Calculated properties

Compound  Space group  System  Theory  Remark  Result  expt.
In4P3As  Cm, #8  (001) plane strained biaxially by +0.5%  DFT-PBEsol  -  V/N 26.2 A^3/atom  -
CdInGaTe4  P222, #16  -  PBEsol+D3(BJ)  -  lowest optical-branch frequency at the BZ center (negative for an imaginary mode) 40.96 cm⁻¹  -
Sb2Se2Te  -  sheet, +1.5% biaxial strain in its plane  SevenNet-0 (machine-learned potential)  -  lowest optical-branch frequency at the BZ center (negative for an imaginary mode) 34.33 cm⁻¹  -
VNbCN  P4/mmm  +1.2% biaxial strain in the (001) plane  DFT-PBEsol  -  DOS within ~0.2 eV of EF 0.590 states/eV per atom; average vF 5.115 10⁵ m/s; total energy per atom referenced to zero strain 6.711 meV/atom; mean in-plane stress (negative in compression) 9.000 GPa  -
magnesium tin nitride  R-3m, #166  -  DFT-PBE  -  DOS within ~0.2 eV of EF 0.217 states/eV per atom; average vF 2.485 10⁵ m/s  -
CuAlW2O8  C2/c, #15  -  DFT (r2SCAN)  doubtful: it includes the strain energy of another functional's geometry  ΔEf -2.28 eV atom⁻¹  -
SrYGaO4  I4mm, #107  under 8 GPa pressure  DFT (LDA)  -  hole eff. mass (directional harmonic avg.) 1.615 m_0  -
cubic zirconia  Fm-3m, #225  -  DFT (LDA)  -  lattice parameter a 5.034 angstrom; density ρ 6.417 g/cm3; average nearest-neighbor distance 2.180 angstrom  a = 5.08 Å (fluorite), density = 5.9 g/cm³ (cubic, stabilised with CaO)
RbCdI3  P63mc, #186  -  DFT-PBEsol  -  conduction-band effective mass 0.62 m_0  -
YScN2  C2/m, #12  -  PET-OMat-S (machine-learned potential)  -  ΔEf -1.83 eV atom⁻¹  -
CuAu-ordered AlGaN2  P-4m2, #115  (001) plane strained biaxially by +2%  r2SCAN+D3(BJ)  without LO-TO splitting  highest-frequency Γ mode without LO–TO splitting 689 cm⁻¹  -
ZrTi3Si4  Pm, #6  (001) plane strained biaxially by -1%  PET-OMat-S (machine-learned potential)  -  V/N 15.5 A^3/atom  -